Computed values

DFT (LDA) predicts that Na substituting for Ga in zinc-blende GaSb in F-43m (1 in 16) (remark: doubtful: the moment doesn't fit the electron count, so bands are partly filled on this k-mesh) has a net spin magnetization integrated over the cell of 0.888 Bohr magnetons and a largest local magnetic moment (spin contribution) of 0.111 Bohr magnetons.
r2SCAN+rVV10 predicts that Ti substituting for Bi in LaBiAl2O6 in R3 (1 in 4) has a net spin magnetization integrated over the cell of 1 Bohr magnetons and a largest local magnetic moment (spin contribution) of 0.804 Bohr magnetons.
mBEEF predicts that Ga replacing Zn (GaZn) in CrZn2MgN4 in Pmn2_1 (substitution level 1/8) has a net spin magnetization integrated over the cell of 1 Bohr magnetons and a largest local magnetic moment (spin contribution) of 0.826 Bohr magnetons.
B3PW91 predicts that Zr replacing Y (ZrY) in YGe2TaO8 in I-4m2 (substitution level 1/4) (remark: doubtful) has a net spin magnetization integrated over the cell of 0.250 Bohr magnetons and a largest local magnetic moment (spin contribution) of 0.050 Bohr magnetons.
rVV10 gives As substituting for Se (site 1 of 2) in CuSe2Br in P21/c (1 in 16) a net spin magnetization integrated over the cell of 0.993 Bohr magnetons and a largest local magnetic moment (spin contribution) of 0.157 Bohr magnetons.
DFT-PBEsol predicts that a neutral B vacancy defect (VB) in MgB2C2 in Pnnm (60-atom simulation cell) has a net spin magnetization integrated over the cell of 1 Bohr magnetons and a largest local magnetic moment (spin contribution) of 0.174 Bohr magnetons.
TASK gives Se replacing N (SeN) in pyrite-type SiN2 (substitution level 1/16) a net spin magnetization integrated over the cell of 1 Bohr magnetons and a largest local magnetic moment (spin contribution) of 0.226 Bohr magnetons.
MS2 gives a neutral Ta vacancy in Ag3TaSe2Te2 in Cmm2 (32-atom cell) (remark: doubtful: the moment doesn't fit the electron count, so bands are partly filled on this k-mesh) a net spin magnetization integrated over the cell of 1.524 Bohr magnetons and a largest local magnetic moment (spin contribution) of 0.282 Bohr magnetons.
DFT (r2SCAN) gives a neutral O vacancy defect (VO) (next to 1 In, 1 Mo and 1 Sb) in In2MoSbO8 in Cmmm (24-atom simulation cell) (remark: not the ground state; doubtful) a net spin magnetization integrated over the cell of 0.000 Bohr magnetons and a largest local magnetic moment (spin contribution) of 0.574 Bohr magnetons.
r2SCAN+D3(BJ) predicts that a neutral Mo-on-Ga antisite in MoGaO4 in I41md (36-atom cell) has a net spin magnetization integrated over the cell of 9 Bohr magnetons and a largest local magnetic moment (spin contribution) of 1.190 Bohr magnetons.
DFT (LDA) gives Sn replacing P (SnP) (next to 4 Al) in Al5In2P3As4 in R3m (substitution level 1/9) a net spin magnetization integrated over the cell of 0.993 Bohr magnetons and a largest local magnetic moment (spin contribution) of 0.313 Bohr magnetons.
vdW-DF2 predicts that Cd replacing Tl (CdTl) (site 1 of 2) in Tl3FrI4 in Cmmm (substitution level 1/12) has a net spin magnetization integrated over the cell of 1.01 Bohr magnetons and a largest local magnetic moment (spin contribution) of 0.304 Bohr magnetons.
r2SCAN50 gives Sn replacing Tl (SnTl) in InTlCu2S4 in I-4 (substitution level 1/4) (remark: doubtful: a missing or small moment may come from starting with too little spin, or none) a net spin magnetization integrated over the cell of 0.000 Bohr magnetons and a largest local magnetic moment (spin contribution) of 0.000 Bohr magnetons.
optB88-vdW gives Cl replacing O (ClO) (site 4 of 4) in RbSO4F in P-1 (substitution level 1/16) a net spin magnetization integrated over the cell of 1.001 Bohr magnetons and a largest local magnetic moment (spin contribution) of 0.437 Bohr magnetons.
DFT (r2SCAN) predicts that a neutral P-on-Ga antisite (site 7 of 8) in Ga4PAs3 in P3m1 (48-atom cell) has a net spin magnetization integrated over the cell of 0.000 Bohr magnetons and a largest local magnetic moment (spin contribution) of 0.000 Bohr magnetons.
WC predicts that Ga substituting for Nb in Li3NbO4 in I-43m (1 in 4) has a net spin magnetization integrated over the cell of 2 Bohr magnetons and a largest local magnetic moment (spin contribution) of 0.344 Bohr magnetons.
DFT (r2SCAN) gives a neutral Se vacancy (site 2 of 2) in Mo2VSe2Te4 in P3m1 (36-atom cell) a net spin magnetization integrated over the cell of 4.001 Bohr magnetons and a largest local magnetic moment (spin contribution) of 1.285 Bohr magnetons.
DFT-PBEsol predicts that Ag replacing Si (AgSi) in B20 cobalt monosilicide in P2_13 (3.12% Ag doping) (remark: doubtful) has a net spin magnetization integrated over the cell of 0.215 Bohr magnetons and a largest local magnetic moment (spin contribution) of 0.022 Bohr magnetons.
DFT-PBEsol gives a neutral O vacancy (site 2 of 3) in CrMn2SbO6 in P21/c (40-atom cell) (remark: not the ground state) a net spin magnetization integrated over the cell of 52 Bohr magnetons and a largest local magnetic moment (spin contribution) of 4.199 Bohr magnetons.
Hartree-Fock gives a neutral Co vacancy in BaCoS2O8 in R-3 (48-atom cell) a net spin magnetization integrated over the cell of 11 Bohr magnetons and a largest local magnetic moment (spin contribution) of 3.453 Bohr magnetons.
r2SCAN+rVV10 predicts that neutral Li on the Ta site (LiTa) in TaSr3LiO6 in R-3c (44-atom simulation cell) has a net spin magnetization integrated over the cell of 4 Bohr magnetons and a largest local magnetic moment (spin contribution) of 0.600 Bohr magnetons.
DFT-PBEsol gives Lu replacing Gd (LuGd) in M-type gadolinium tantalate in C2/c (substitution level 1/4) a net spin magnetization integrated over the cell of 21 Bohr magnetons and a largest local magnetic moment (spin contribution) of 6.869 Bohr magnetons.
DFT (r2SCAN) gives Ni substituting for V in scheelite-type ScVO4 in I41/a (1 in 4) a net spin magnetization integrated over the cell of 3 Bohr magnetons and a largest local magnetic moment (spin contribution) of 1.432 Bohr magnetons.
DFT-PBEsol gives Ru replacing Al (RuAl) in rhombohedral perovskite lanthanum aluminate (25% Ru doping) a net spin magnetization integrated over the cell of 1 Bohr magnetons and a largest local magnetic moment (spin contribution) of 0.598 Bohr magnetons.